Fe₄CoSn intermetallic (P4/mmm, tetragonal) | r²SCAN+DMFT at 600 K with a fixed double counting, paramagnetic, with an assumed rate for phonons | ρ(T = 600 K) calculated within DMFT 126 μΩ cm | DMFT thermopower in the paramagnetic state at 600 K 0.0 uV/K